DFT results

When LiNbO3 in R3c, no. 161 (LiNbO3 structure, sheared on the (11-20) plane in the [1-100] direction, all other stresses zero) is calculated with DFT-r2SCAN, the strain energy at 1.4% shear strain is 0.5 meV atom⁻¹, the strain energy at 3.5% shear strain is 2.9 meV atom⁻¹, the strain energy at 7% shear strain is 11.4 meV atom⁻¹, the strain energy at 10.5% shear strain is 25.3 meV atom⁻¹, the strain energy at 14% shear strain is 43.3 meV atom⁻¹ and the strain energy at 15.8% shear strain is 53.4 meV atom⁻¹.

We ran DFT-r2SCAN on Ta in Im-3m, no. 229 (isotropic in-plane tensile strain, (111) orientation, out-of-plane lattice spacing optimized) (remark: past the first instability in r2SCAN) and found that its energy relative to the unstrained crystal at 8% in-plane biaxial strain is 154.7 meV atom⁻¹, its energy relative to the unstrained crystal at 10% in-plane biaxial strain is 239.2 meV atom⁻¹, its energy relative to the unstrained crystal at 12% in-plane biaxial strain is 343.9 meV atom⁻¹, its energy relative to the unstrained crystal at 14% in-plane biaxial strain is 467.0 meV atom⁻¹, its energy relative to the unstrained crystal at 16% in-plane biaxial strain is 605.5 meV atom⁻¹ and its energy relative to the unstrained crystal at 18% in-plane biaxial strain is 756.3 meV atom⁻¹.

When ZnO in P63mc, no. 186 (wurtzite, (10-11)[-12-10] shear, all other stress components relaxed) is calculated with DFT-r2SCAN, the strain energy at 1.4% shear strain is 0.3 meV atom⁻¹, the strain energy at 3.5% shear strain is 1.8 meV atom⁻¹, the strain energy at 7% shear strain is 7.3 meV atom⁻¹, the strain energy at 10.5% shear strain is 16.1 meV atom⁻¹, the strain energy at 14% shear strain is 28.4 meV atom⁻¹ and the strain energy at 17.5% shear strain is 43.7 meV atom⁻¹.

We ran DFT-r2SCAN on AlN in P63mc, no. 186 (wurtzite, (11-22)[-1-123] shear, all other stress components relaxed) and found that its strain energy at 21% shear strain is 179.8 meV atom⁻¹, its strain energy at 24.5% shear strain is 232.3 meV atom⁻¹, its strain energy at 26.2% shear strain is 258.7 meV atom⁻¹ and its strain energy at 28% shear strain is 284.5 meV atom⁻¹.

When TaN in P-6m2 (WC-type structure, in compression along [0001], other stresses relaxed) is calculated with DFT-r2SCAN (remark: past the first instability in r2SCAN), the stored elastic energy at 22% strain in compression is 2086.9 meV atom⁻¹, the stored elastic energy at 24% strain in compression is 2593.1 meV atom⁻¹, the stored elastic energy at 25% strain in compression is 2868.8 meV atom⁻¹, the stored elastic energy at 25.5% strain in compression is 3010.5 meV atom⁻¹ and the stored elastic energy at 26% strain in compression is 3148.4 meV atom⁻¹.

We ran DFT-r2SCAN on GaAs in F-43m, no. 216 (compressed along the [100] axis, cell otherwise free to relax) and found that its stored elastic energy at 0.8% strain in compression is 0.4 meV atom⁻¹, its stored elastic energy at 2% strain in compression is 2.4 meV atom⁻¹, its stored elastic energy at 4% strain in compression is 9.6 meV atom⁻¹, its stored elastic energy at 6% strain in compression is 21.3 meV atom⁻¹, its stored elastic energy at 8% strain in compression is 37.1 meV atom⁻¹ and its stored elastic energy at 10% strain in compression is 56.7 meV atom⁻¹.

When Si in Fd-3m (in biaxial tension in (100), equal strains in the plane, free along its normal) is calculated with DFT-r2SCAN, the energy relative to the unstrained crystal at 0.8% in-plane biaxial strain is 1.5 meV atom⁻¹, the energy relative to the unstrained crystal at 2% in-plane biaxial strain is 9.0 meV atom⁻¹, the energy relative to the unstrained crystal at 4% in-plane biaxial strain is 34.6 meV atom⁻¹, the energy relative to the unstrained crystal at 6% in-plane biaxial strain is 74.8 meV atom⁻¹, the energy relative to the unstrained crystal at 8% in-plane biaxial strain is 127.4 meV atom⁻¹ and the energy relative to the unstrained crystal at 10% in-plane biaxial strain is 190.2 meV atom⁻¹.

When LiTaO3 in R3c (LiNbO3-type structure, in uniaxial strain normal to (11-20), lateral lattice held) is calculated with DFT-r2SCAN, the strain energy at 1.2% tensile strain is 0.9 meV atom⁻¹, the strain energy at 3% tensile strain is 6.3 meV atom⁻¹, the strain energy at 6% tensile strain is 24.3 meV atom⁻¹, the strain energy at 7.5% tensile strain is 36.4 meV atom⁻¹, the strain energy at 8.1% tensile strain is 41.8 meV atom⁻¹ and the strain energy at 9% tensile strain is 49.2 meV atom⁻¹.

When Ge in Fd-3m (in shear on (001) along [100], other stresses relaxed) is calculated with DFT-r2SCAN, the strain energy at 21% shear strain is 182.4 meV atom⁻¹, the strain energy at 23.6% shear strain is 221.4 meV atom⁻¹, the strain energy at 24.5% shear strain is 235.4 meV atom⁻¹, the strain energy at 26.2% shear strain is 261.5 meV atom⁻¹ and the strain energy at 28% shear strain is 286.5 meV atom⁻¹.

When Ir in Fm-3m (in compression along [111], other stresses relaxed) is calculated with DFT-r2SCAN, the stored elastic energy at 0.8% strain in compression is 1.9 meV atom⁻¹, the stored elastic energy at 2% strain in compression is 12.4 meV atom⁻¹, the stored elastic energy at 4% strain in compression is 52.2 meV atom⁻¹, the stored elastic energy at 6% strain in compression is 122.7 meV atom⁻¹ and the stored elastic energy at 8% strain in compression is 227.1 meV atom⁻¹.

When SrTiO3 in Pm-3m (cubic perovskite structure, in tension along [111], other stresses relaxed) is calculated with DFT-r2SCAN (remark: in r2SCAN the structure is unstable, or nearly so, even before it's strained; run without spin, though a magnetic state lies lower at the highest stress), the strain energy at 15% tensile strain is 205.5 meV atom⁻¹, the strain energy at 17.5% tensile strain is 270.7 meV atom⁻¹, the strain energy at 20% tensile strain is 342.4 meV atom⁻¹, the strain energy at 22.5% tensile strain is 419.8 meV atom⁻¹, the strain energy at 25% tensile strain is 502.2 meV atom⁻¹ and the strain energy at 27.5% tensile strain is 589.1 meV atom⁻¹.

When Cu in Fm-3m, no. 225 (strained along the (110) plane normal, no lateral cell relaxation) is calculated with DFT-r2SCAN (remark: past the first instability in r2SCAN), the strain energy at 51% tensile strain is 687.0 meV atom⁻¹, the strain energy at 54% tensile strain is 734.0 meV atom⁻¹, the strain energy at 57% tensile strain is 781.5 meV atom⁻¹, the strain energy at 60% tensile strain is 828.7 meV atom⁻¹ and the strain energy at 63% tensile strain is 875.5 meV atom⁻¹.